Q: What does HISS give for a C dangling bond (backed by three Si, a C adatom over a second-layer C) near the interface of nitrided SiO2 on the polar faces of 4H-SiC (0.4 Å into the amorphous SiO2 from interface 1, the Si face, (0001), of 4H-SiC against nitrided SiO2) (remark: one site in one model; one charge is only metastable; the same calculation in HSE06 missed its lab check)?
A: The transition level above valence band of 4H-SiC (0/-1) is 3.75 eV.

Q: What does DFT-HSE06 give for an O vacancy near the interface of Al2O3 on 4H-SiC(0001) (4.8 Å into the amorphous Al2O3 from interface 1, the Si face, (0001), of 4H-SiC against Al2O3, at a site bonded to 4 Al) (remark: one site in one model; a metastable level; this method missed its lab check)?
A: The transition level above valence band of 4H-SiC (+1/0) is 1.42 eV, the transition level below conduction band of 4H-SiC (+1/0) is 1.71 eV, the transition level above valence band of amorphous Al2O3 (+1/0) is 3.48 eV and the transition level below conduction band of amorphous Al2O3 (+1/0) is 1.96 eV.